Computed values

Cu3Ga3SiSe8 (P-4) by HSE06 → computed largest gap near E_F 1.991 eV, computed energy separation between the highest filled and lowest empty states 1.991 eV
BaCdBiF, (100) film, about 9 Å thick (on the ordered crystal's own axes), with As for the outermost Bi by HSE06 → computed minimum direct energy gap 1.030 eV
Pt3Cu2 (R-3m) by MEAM (force field) → mean atomic volume 14.1 A^3/atom
Fe3Ni5 (Cmmm) by PET-OMat-S (machine-learned potential) → Θ_D (elastic) 472.9 K
Ti2Pt2Pd (P4/mbm) by LDA → D(E) averaged from about 0.4 eV below to about 0.4 eV above E_F 0.755 states/eV per atom
CaZn3Al(100) surface (I4mm), film 8.3 angstroms in thickness by PBEsol → surface energy σ 1.05 J m-2
ZnAl (P4/nmm) by rMGGAC (remark: doubtful) → D(E) averaged from about 0.2 eV below to about 0.2 eV above E_F 0.299 states/eV per atom, average band velocity magnitude at E_F 11.62 10⁵ m/s
K3ReC4N4O2 (P-1), N_{C}[0] (site 1 of 2), 28-atom supercell by r2SCAN (remark: doubtful: the result may have an error that comes from the set-up or the analysis) → maximum site-projected spin moment 0.144 Bohr magnetons
yttrium(III) selenide (C2/m), V_{Se}[0] (site 1 of 2), 30-atom host supercell, Y-rich regime by r2SCAN → defect formation enthalpy ΔH_f 0.94 eV
In8N4P2SbAs (Cm) by PET-OMAD-S (machine-learned potential) → shear sound speed (polycrystalline) 1.979 km/s, Θ_D (elastic) 239.6 K
Sn2GeS2Se4 (P3m1), H_{i}[0], relative to the pure elements, supercell of 36 atoms by LDA → defect formation enthalpy ΔH_f -0.38 eV
Y8SbB18 (C2/m), two dopants in close proximity by HSE06 (remark: doubtful: it includes the strain energy of another functional's geometry) → pair interaction energy (negative = attractive) 0.069 eV